Calculated properties

Crystal  Case  Method  Remark  Result
amorphous SiO2 with 4.1 OH/nm²  reaction O-H* + WCl5 → O-WCl4* + HCl at a full inhibitor layer of (dimethylamino)trimethylsilane (bound by SiMe3(NMe2) + H* → SiC3H9* + C2H7N; 2.8 per nm²), less one molecule per cell,, 1.45 nm² periodic slab model  rev-vdW-DF2//r²SCAN+rVV10  not checked against measurements; from a constrained structure, not a true saddle; one patch of a glass that a learned potential made; the slab has a lower form  transition-state energy (relative to the separated reactants) 0.09 eV; activation barrier (from the adsorbed state) 0.74 eV; shift of the transition-state energy by the inhibitor (inhibited less uninhibited surface, each at its best site) 0.45 eV
interstitial C at the asymmetric 40.5° grain boundary (5 -14 3)/(-5 -13 6) (Σ23) in bcc Mo  site ranked 17 of 82 from the most stable by a learned potential, 0.66 solute atoms per nm²  PBEsol  not checked against measurements  segregation energy from its most stable site in bulk Mo (negative if bound) -1.41 eV
TiN(100) (clean surface)  inhibitor layer of pentanenitrile (bound by BuCN → C5H8N* + ½ H2), 1.78 nm² periodic slab model  optB88-vdW//r²SCAN+rVV10  r2SCAN+rVV10 missed its lab check on layers' densities and losses  reaction energy per added molecule (from 0 to 0.6 per nm²) -1.12 eV; reaction energy per added molecule (from 0.6 to 1.1 per nm²) -1.21 eV; reaction energy per added molecule (from 1.1 to 1.7 per nm²) -1.22 eV; reaction energy per added molecule (from 1.7 to 2.2 per nm²) -1.37 eV; reaction energy per added molecule (from 2.2 to 2.8 per nm²) -1.17 eV; reaction energy per added molecule (from 2.8 to 3.4 per nm²) -0.52 eV
CHCCH* → CHC* + CH* on Al-terminated RuAl(100)  -  optB88-vdW//rev-vdW-DF2  the same calculation in rev-vdW-DF2 missed its lab check  activation barrier from the adsorbed reactant 1.55 eV